Computed values

| formula | space group | case | method | strain energy [meV/atom] | average in-plane stress (σ_xx + σ_yy)/2 (tensile > 0) [GPa] |
|---|---|---|---|---|---|
| A15 Nb3Pt | Pm-3n, #223 | (001) biaxial strain, ε = +1% | PET-OMat-S (machine-learned potential) | 4.450 | 4.033 |